Simulation summary

tetragonal MgTi4Co5 [P4/mmm]
functional: DFT (PBEsol)
volume: 13 Å3/atom

tetragonal LiGa3As2Se2 [P-4m2]
functional: DFT (PBEsol)
volume: 23 Å3/atom